Bi-2223 (Sr2Ca2Bi2Cu3O10): theory against experiment

Density. Calculations give 6.41 g/cm³ with r2SCAN+U and 6.46 g/cm³ with DFT (r2SCAN). Measurements give 6500 kg/m³, or 6.5 g/cm³ (Bi2223).